Task: estimate the DD-r2SCAN result for the Sn-Mg pair (SnSi–MgSi) in low quartz (SiO2) (energetically preferred configuration in each charge state) (remark: not checked against measurements).
Answer: Ω_rel for q = -2 with E_F at the valence-band maximum 26.8 Å3, defect relaxation volume in charge state -2 at E_F = E_CBM -14.6 Å3, formation energy shift per percent of tensile biaxial (001) strain, q = -2, at E_F = E_V -140 meV/%, dE_f/dε for uniaxial stress ∥ [100] (ε > 0 in tension, q = -2, E_F = E_VBM, min. over orientations) -96 meV/% and max ∂E_form/∂ε for [100] uniaxial stress, tension positive, maximum taken over orientations, charge state q = -2, ε_F = VBM -40 meV/%

Q: What does r2SCAN give for a Ga atom (bonded to 4 O at 1.84 to 1.92 Å) in indium gallium oxide (amorphous, 1 In per 1 Ga) (quenched structure 6, no defects) (remark: such values missed their lab check; a learned potential made the glass)?
A: The ⁷¹Ga quadrupolar coupling constant C_Q is -13.4 MHz and the EFG asymmetry parameter η is 0.82.

Q: What does PBEsol ΔSCF on r2SCAN+rVV10 geometries give for a surface Co atom (bonded to H and 9 Co; level with the adsorbate-free surface's top heavy atom; one of 2 alike) beside reacted SiH3Cl (split into ClH2Si (on Co) and H (on Co)) on adsorbate-free Co (0001) facet (surface coverage 1.19 nm⁻²) (remark: its lab check passed, but had no case like this; other products may be lower; about the mean of a spin-split line)?
A: The ΔBE(Co 2p3/2) vs. the substrate peak is -0.17 eV.

Q: What does harmonic transition-state theory on optB88-vdW//rev-vdW-DF2 give for the reaction SiIOCH(CH2N(CH3)2)(CH3)* → dmap* + SiI* on Ni/Si-terminated NiSi(010) (axes b < a < c) (dmap: 1-dimethylamino-2-propoxide) (remark: the same calculation in rev-vdW-DF2 missed its lab check on barriers; the saddle has no imaginary mode on a rigid slab)?
A: The log10 k_f(200 °C) in s⁻¹ is 10.8, the log10 k_f(300 °C) in s⁻¹ is 11.0, the log10 k_f(400 °C) in s⁻¹ is 11.1 and the log10 of the reverse rate constant in s⁻¹ at 300 °C, per site at unit coverages is 8.5.

Q: What does HSE06 give for O_i in the interfacial region of SiO2 on Si(111) (9.0 Å into the Si from interface 2, bonded to 2 Si at charge 0) (remark: one site in one model; shallow levels aren't counted)?
A: The stable charge state throughout the Si band gap is 0.00 e.

Task: estimate the DD-PBE0 on HSE06 geometries result for the Cr-Zn pair (Cr_i–Zn_Si) in Si (charge -1, spin 5/2, about C3v symmetry, nucleus: Si with 4 Si at 2.36 Å, 4.59 Å from the atom with the most spin, mean of 3 alike) (remark: the isotropic part lacks core polarization).
Answer: ²⁹Si Fermi contact term -4.31 MHz and axial spin-dipolar term b of the ²⁹Si A-tensor (A∥ = a_iso + 2b) -0.15 MHz

Q: What does r2SCAN+rVV10//rev-vdW-DF2 give for CH3O* → HCHO* + H* on Hf/N-terminated HfN(100) (remark: the same calculation in rev-vdW-DF2 missed its lab check)?
A: The activation energy from the adsorbed reactant is 1.44 eV.

Task: estimate the r2SCAN result for Ag migration by the vacancy mechanism in MoP [P-6m2] (on P's site, paired with a vacancy of P) (remark: not checked against measurements; activation energies built on it missed their lab check).
Answer: in-plane migration barrier, (001) plane 1.81 eV, upper bound on the migration barrier for three-dimensional diffusion 4.15 eV and highest saddle-point energy for solute jumps, relative to the most stable solute–vacancy pair 1.51 eV

Task: estimate the HISS result for a S atom occupying an O lattice site (SO) in hafnium zirconium oxide (HfZrO4) [#7] (2Hf+1Zr-coordinated O site (mean 2.11 Å), net spin polarization 1 μB in the +1 charge state and 0 μB in the 0 charge state) (remark: one charge is never the lowest (negative U); such values missed their lab check).
Answer: PL band width W(0 K) for electron capture by the +1 state 0.51 eV

Task: estimate the HSE06 result for a regular N atom (as a self-trapping site) near the interface of SiO2 on Si3N4 (d = 6.2 Å from interface 2 into a-Si3N4, local coordination 3 × Si) (remark: one site in one model; the carrier is trapped on other atoms nearby).
Answer: total spin magnetic moment (q = +1) 1 μB and largest atomic Hirshfeld spin population, on N, charge state +1 0.59 μB

Task: estimate the rev-vdW-DF2 result for the transition-state structure for H diffusing into the Pt(111) slab (10.6 hydrogen adatoms per square nanometer (5 per cell), all left on the surface but the most weakly bound, which is between its best surface site and its best buried site no deeper than 2.15 Å).
Answer: lower transverse-mode frequency of hydrogen in the rigid-lattice approximation 570 cm-1 and frozen-host vibration frequency of the hydrogen atom for the harder of its two modes transverse to the path 1489 cm-1

Task: estimate the r2SCAN result for an O atom (bonded to 3 Ga; 3.14 Å from the defect) at an O vacancy with one H 4.1 Å away (charge +1; as H on metal; the missing O was bonded to 3 Ga; the metals nearest to the vacant site are Ga at 2.2 Å, Ga at 2.6 Å, Ga at 2.9 Å, Ga at 3.1 Å and Ga at 3.1 Å) in indium gallium oxide (amorphous, 1 In per 5 Ga) (remark: such values missed their lab check; a learned potential made the glass).
Answer: C_Q(¹⁷O) 5.12 MHz and EFG asymmetry parameter η 0.41

Q: What does DD-PBE0 on HSE06 geometries give for a Mn atom occupying a Ti lattice site (MnTi) in tetragonal TiSrO3 (charge -2, spin 5/2, about Ci symmetry, nucleus: O with 1 Ti at 1.81 Å, 1 Mn at 2.08 Å and 4 Sr at 2.66 to 2.85 Å, 2.08 Å from the atom with the most spin, mean of 6 alike) (remark: some of the distortion may be the host's own; the sign means little, as η is near 1)?
A: The e²qQ/h for ¹⁷O is -0.32 MHz.

Task: estimate the HSE06 result for a Co atom occupying a Mg lattice site (CoMg) in magnesium oxide (MgO) (net magnetization 3 μB (q = 0), 2 μB (q = -1)).
Answer: (0/-1) acceptor level above the valence band 5.07 eV and (0/-1) acceptor level below the conduction band 1.47 eV

Q: What does RPBE on rescaled r2SCAN geometries give for N trapped at a vacancy of Ti in Ti2AlC [P63/mmc] (N next to 2 Al and 2 Ti, one Al atom moved from its own site to a site of Ti, including the vacancy's formation, N taken from N2 gas, removed Ti referred to the pure element) (remark: not checked against measurements)?
A: The solution energy without ZPE correction is 3.20 eV and the E_sol incl. r2SCAN ZPE is 3.21 eV.

Q: What does r2SCAN+rVV10 give for Ge(111) terminated with 1 ML H (one per top Ge atom) and carrying an extra 3.2 H/nm² (simulation cell with a 1.25 nm² cross-section parallel to the surface) (remark: a rebuilt layer, which a real surface needn't reach; this method missed its lab check on level shifts)?
A: The ΔV_vac relative to the unmodified surface, referenced to the bulk-like potential in the slab interior is -0.02 eV.

Q: What does LAK on r2SCAN geometries give for a Zn atom (bonded to 4 O; 3.98 Å from the defect) at an O vacancy holding one H (charge +1; as H on metal; the missing O was bonded to 4 Zn; nearest metals Zn at 1.7 Å, Zn at 1.9 Å, Zn at 2.1 Å, Zn at 2.4 Å and Zn at 3.4 Å) in gallium zinc oxide (amorphous, 1 Ga per 2 Zn) (remark: such values missed their lab check; a learned potential made the glass)?
A: The C_Q(⁶⁷Zn) is 35.1 MHz.

Task: estimate the r2SCAN+rVV10 result for the reaction Ta-N-H* + TiCl4 → Ta-N-TiCl3* + HCl (next cycle's ligand exchange; following N-H* + TaCl5 → N-TaCl4* + HCl and then N-TaCl4* + NH3 → N-TaCl3(NH2)* + HCl and then N-TaCl3(NH2)* + NH3 → N-TaCl2(NH2)2* + HCl and then N-TaCl2(NH2)2* + NH3 → N-TaCl(NH2)3* + HCl and then N-TaCl(NH2)3* + NH3 → N-Ta(NH2)4* + HCl; the grafted Ta is bonded to one NH of the surface) on β-Si3N4(0001) functionalized with 6.0 NH2 and 6.0 NH per square nanometer (calculated in a cell of 1.50 square nanometers) (remark: the saddle covers only a later part of the step).
Answer: zero-point correction to the activation barrier (from the start of the path) -0.20 eV and ΔE_ZPE of the TS, referenced to infinitely separated reactants -0.10 eV

Q: What does RPBE//rev-vdW-DF2 give for the reaction MoCp(CO)2(NO)* → MoCp(CO)2* + NO* on Mo(321) precovered with 1.8 (Cp) per nm² (1.67 nm² of surface per periodic cell) (remark: the saddle has no imaginary mode on a rigid slab)?
A: The E_TS − E(gas-phase reactant) is -1.14 eV.

Q: What does r2SCAN+rVV10//rev-vdW-DF2 give for HCOOH(ads) → COOH(ads) + H(ads) on Rh(211) at a Cl precoverage of 5.6 nm⁻² (1.07 nm² of surface per periodic cell) (remark: the same calculation in rev-vdW-DF2 missed its lab check on clean surfaces' barriers; the barrier may be too high, as the path starts above the reactants' lowest state; the slab's lower magnetic state isn't used)?
A: The activation energy from the adsorbed reactant is 0.56 eV and the difference in gas-referenced transition-state energy between the covered and clean surfaces (covered − clean) is 0.92 eV.

Q: What does HSE06 on r2SCAN geometries give for an O atom (of a hydroxyl; neighbours Zn at 2.07 Å (which has 5 O), In at 2.25 Å (5 O), In at 2.26 Å (4 O); H at 0.993 Å; 0.99 Å from the defect) at interstitial H (charge -1; as a hydroxyl; nearest metals Zn at 2.4 Å, Zn at 2.4 Å, Zn at 2.4 Å, Zn at 2.4 Å and In at 2.5 Å) in indium zinc oxide (amorphous, 1 In per 2 Zn) (remark: such values missed their lab check; a learned potential made the glass; it may ionize in a larger cell; metals trap two of the electrons, and in HSE06 such forms are almost never as stable as charge +1)?
A: The C_Q(¹⁷O) is -4.59 MHz and the EFG asymmetry parameter η is 0.20.

Q: What does r2SCAN on HSE06 geometries give for Pt on Si's site in 4H-SiC [P63mc] (4H polytype, charge -2, spin 1, on the hexagonal site of Si, about C3v symmetry, nucleus: C with 4 Si at 1.87 to 1.90 Å, 4.78 Å from the atom with the most spin, mean of 6 alike) (remark: the ground state is unsure; in a test radical the isotropic part was over 25% off the all-electron value)?
A: The isotropic ¹³C hyperfine coupling constant is 11.0 MHz and the ¹³C anisotropic hyperfine parameter b (A∥ = a + 2b) is 1.53 MHz.

Q: What does r2SCAN with HSE06 band edges give for interstitial O in Ga7AlAs8 [F-43m] (an ordered alloy, with the pure elements as reservoirs) (remark: a lower state may be missing; not checked against measurements)?
A: The midgap formation energy is -1.57 eV and the most stable charge state with the Fermi level at midgap is 0.00 e.

Q: What does HSE06-D3(BJ)//r2SCAN+rVV10 give for the reaction Mg* + F* + Hacnac(g) → Mg(acnac)* + HF(g) (acnac = 4-iminopent-2-en-2-olate) at a top Mg atom (originally bonded to 5 F) on (110) surface of MgF2 (simulation cell with a 1.58 nm² cross-section parallel to the surface) (remark: not checked against measurements)?
A: The reaction energy of ligand uptake is -0.25 eV.

Task: estimate the HSE06 result for a Sc atom occupying a Be lattice site (ScBe) in bromellite (BeO) (remark: less sure for a partly filled d or f shell; a charge may not be stable; the host's gap may be too narrow; this method missed its lab check).
Answer: (0/-1) acceptor level above the valence band 8.54 eV, (0/-1) acceptor level below the conduction band 1.02 eV, (-1/-2) double acceptor level above the valence band 8.60 eV, (-1/-2) double acceptor level below the conduction band 0.97 eV, (-2/-3) triple acceptor level above the valence band 8.82 eV and (-2/-3) triple acceptor level below the conduction band 0.74 eV

Q: What does HSE06 on r2SCAN geometries give for F-43m AlAs with [Se_As] = 1.4×10²¹ cm⁻³ (6.25% of As sites) (periodic dopants in charge state q = 0, undoped lattice parameters from r2SCAN, w/o SOC) (remark: not checked against measurements)?
A: The band velocity at the Fermi surface normalized to the undoped band's (corrected for the dopant array's band folding) is 1.03, the unfolded spectral weight at the Fermi level is 97 %, the proportion of the band's wavefunction weight on Se sites at E = E_F is 4.2 % and the Fermi-surface band character from the original atom on the dopant site, before substitution is 2.2 %.

Task: estimate the BEEF-vdW on rescaled rev-vdW-DF2 geometries result for inward diffusion of O at the Co/Si-terminated CoSi2(110) surface (1.2 O atoms/nm², from its most stable site up to 2.15 Å deep to that 2.15 to 4.3 Å deep) (remark: not checked against measurements; not the effective barrier, as the route passes a lower minimum that would trap the atom).
Answer: energy of the saddle point relative to the starting site, without zero-point energy 0.58 eV

Q: What does harmonic transition-state theory on r2SCAN+rVV10//rev-vdW-DF2 give for chd* → cyclo[CH2CHCHCHCHCH]* + H* on Ir(111) with 2.9 PF3 nm⁻² preadsorbed (1.03 nm² cell, chd: 1,3-cyclohexadiene) (remark: the same calculation in rev-vdW-DF2 missed its lab check on clean surfaces' barriers; may be too fast, as any rise to the separated fragments isn't counted)?
A: The log10 k_f(200 °C) in s⁻¹ is 8.2, the log10 k_f(300 °C) in s⁻¹ is 9.0 and the log10 k_f(400 °C) in s⁻¹ is 9.7.

Q: What does harmonic transition-state theory on optB88-vdW//rev-vdW-DF2 give for Al(CH3)2Cl* → Al(CH3)Cl* + CH3* on D0₂₃ ZrAl3(110) (Al-terminated) (remark: the same calculation in rev-vdW-DF2 missed its lab check on barriers; no saddle, as the path falls straight to the products)?
A: The log10 k_f(200 °C) in s⁻¹ is 13.0, the log10 k_f(300 °C) in s⁻¹ is 13.1, the log10 k_f(400 °C) in s⁻¹ is 13.1, the log10 of the reverse rate constant in s⁻¹ at 300 °C, per site at unit coverages is 11.5 and the log10 of the reactive uptake coefficient per gas-surface collision at T = 300 °C is 0.0.

Task: estimate the r2SCAN+rVV10 result for the band of the bend of OH bonded to two Hf (the 4th highest in wavenumber of 7 such; one mode per cell) at the reacting site after the step O-HfCl3* + H2O → O-HfCl2(OH)* + HCl (earlier: HfCl4 binds at O-H and loses Cl as HCl) on amorphous HfO2 surface with 6.7 OH groups per nm² (cell covering 1.2 square nanometres) (remark: not checked against measurements; one small patch, and a learned potential made the glass; the product may have lower forms).
Answer: IR intensity per cell with the field normal to the surface 65 km/mol

Task: estimate the r2SCAN + T-matrix and Boltzmann transport result for B on As's site in zinc-blende AlAs [F-43m] (neutral, 2 unpaired electrons, 1e20 defects/cm³) (remark: this method missed its lab check; leaves out scattering by the defect's spin or reorientation; rough, as its electronic state depends on the k-points; sensitive to a small gap between the defect's levels).
Answer: mean phonon relaxation rate due to defect scattering at 0.5 THz 3.7 ns⁻¹, mean phonon relaxation rate due to defect scattering at 1 THz 740 ns⁻¹, mean phonon relaxation rate due to defect scattering at 1.5 THz 140 ns⁻¹, mean phonon relaxation rate due to defect scattering at 2 THz 72 ns⁻¹, mean phonon relaxation rate due to defect scattering at 3 THz 79 ns⁻¹ and mean phonon relaxation rate due to defect scattering at 4 THz 130 ns⁻¹

Task: estimate the r2SCAN+rVV10//rev-vdW-DF2 result for solid Os(C18H30)(cod) (C18H30 has SMILES CCc1c(CC)c(CC)c(CC)c(CC)c1CC) (molecular solid, space group: P-1, formula units per primitive cell: 2, packing: hypothetical, from the Ru analog) (remark: the same calculation in rev-vdW-DF2 missed its lab check on differences between like compounds).
Answer: ΔE_sub (static, no vibrations) 156.7 kJ mol⁻¹ and enthalpy of sublimation at 298 K, estimated as the static sublimation energy minus 2RT 151.8 kJ mol⁻¹